DFT results

w-aluminium nitride, H-Hf pair (H_i–Hf_Al), charge +1, spin 1/2, about Cs symmetry, nucleus: Al with 4 N at 1.88 to 1.90 Å, 3.91 Å from the atom with the most spin, mean of 2 alike | HSE (remark: this charge is never the stable one; the isotropic part lacks core polarization) | a_iso(²⁷Al) 25.2 MHz | b(²⁷Al) = (A∥ − A_iso)/2 3.16 MHz
α-aluminum(III) oxide, Si-Hf pair (Si_Al–Hf_Al), charge +1, spin 1/2, about C3 symmetry, nucleus: Al with 6 O at 1.81 to 2.01 Å, 3.8 Å from the atom with the most spin, mean of 3 alike | r2SCAN on HSE06 geometries (remark: this charge is never the stable one; the isotropic part lacks core polarization) | a_iso(²⁷Al) 9.81 MHz | b(²⁷Al) = (A∥ − A_iso)/2 0.91 MHz
ferroelectric orthorhombic hafnium(IV) oxide, Al-Al pair (Al_Hf–Al_Hf), charge -1, spin 1/2, about C1 symmetry, nucleus: Al with 5 O at 1.87 to 2.18 Å, part of the defect, 2.73 Å from the atom with the most spin | HSE (remark: this charge is never the stable one; the electron may be partly the host's own; the isotropic part lacks core polarization) | a_iso(²⁷Al) -4.70 MHz | b(²⁷Al) = (A∥ − A_iso)/2 0.59 MHz
HfZrO4 (hafnium zirconate) (Pc), H-Al pair (H_i–Al_Hf), polar orthorhombic phase, Hf and Zr in alternate (001) planes, charge +1, spin 1/2, about C1 symmetry, nucleus: Al with 6 O at 1.86 to 2.14 Å and 1 H at 2.13 Å, part of the defect, 2.14 Å from the atom with the most spin | PBEsol on HSE06 geometries (remark: a lower, rearranged state exists; the isotropic part lacks core polarization) | a_iso(²⁷Al) -11.4 MHz | b(²⁷Al) = (A∥ − A_iso)/2 0.65 MHz